Task: estimate the r²SCAN result for V₃MoC₄ (P6₃/mmc).
Answer: ΔH_f -0.44 eV/atom